Calculated properties

monoclinic HfZrSnS6 (No. 8)
functional: PET-MAD-S 1.6+D3(BJ) (machine-learned potential)
cell volume per atom: 22.7 A^3/atom

tetragonal CrAu5 (No. 123)
functional: MACE-MPA-0 (machine-learned potential)
remark: not the ground state
cell volume per atom: 17.8 A^3/atom